DFT results

Compound, Symmetry, Functional, Result
PMCA CZTS, -, r2SCAN + spin-orbit coupling, valence spin splitting 0.00 meV; valence spin splitting coefficient α 0.08 eV Å; conduction spin splitting 0.00 meV
Rb3KCu2F9, "P-3m1, No. 164", r2SCAN, magnetic moment 0.00 μB/atom
Sr5Ca4Mg, "P4/mmm, No. 123", r2SCAN, nearest neighbours (Sr–Mg) 3.61 Å; nearest neighbours (Sr–Ca) 4.11 Å
Sr2B2O5, P-1, r2SCAN, hole mass (at 16° from [1−10]) 4.2 m_e; hole mass (at 19° from the normal to the ab plane) 9.1 m_e; hole mass (at 26° from the normal to the bc plane) 15 m_e
K2PuO3, "C2/m, No. 12", r2SCAN shifted to the HSE06 gap, refractive index at 589 nm (nearly perpendicular to the ab plane) 1.79; refractive index at 589 nm (at 3° from a) 2.05; refractive index at 589 nm (along b) 2.06
NiPdSi2, P21/m, r2SCAN, quadrupole coupling size (Pd) 66.0 MHz; highest NQR line (Pd) 19.2 MHz
Ba2Zn4InGa3, P-4m2, r2SCAN, width of hyperbolic range 0.00 eV; mean interband ε2 from 800 to 2500 nm 23
SrPaNbO6, "P-31c, No. 163", r2SCAN, hole mass (in the ab plane) 2.4 m_e; hole mass (along c) 5.9 m_e